First-principles data

With r²SCAN+rVV10, we obtain for the reaction Hf* + 4 F* + 2 SiH4(g) → Hf vacancy + HfH2F2(g) + 2 SiH3F(g) at a top Hf atom (originally bonded to 5 F and 1 O) on a-HfO2 with 6.7 F/nm² (1.19 nm² cell) (remark: this method missed its lab check on which materials etch; one patch of a glass that a learned potential made; the surface is metastable, as it has a lower form) an overall energy of reaction per atom etched of 6.51 eV. With ωB97M-V//r²SCAN+rVV10, we obtain for the reaction Al* + 3 F* + CH3SH(g) → Al vacancy + AlF2(SCH3)(g) + HF(g) at a top Al atom (originally bonded to 5 F) on α-AlF3(01-12) at its fivefold site (1.92 nm² cell) (remark: r2SCAN+rVV10 missed its lab check on which materials etch) an overall energy of reaction per atom etched of 6.19 eV. Calculations on the etch reaction ZrF4(s) + 3 NH3(g) → ZrF(NH2)3(g) + 3 HF(g) of bulk ZrF4 [C2/c] with r²SCAN+rVV10 yield an overall energy of reaction per atom etched of 6.47 eV. Calculations on the reaction Cd* + 2 F* + CH3COOH(g) → Cd vacancy + CdF(CH3COO)(g) + HF(g) at a top Cd atom (originally bonded to 7 F) on (111) CdF2 surface (1.50 nm² cell) with HSE06-D3(BJ)//r²SCAN+rVV10 (remark: r2SCAN+rVV10 missed its lab check on which materials etch) yield an overall energy of reaction per atom etched of 3.88 eV.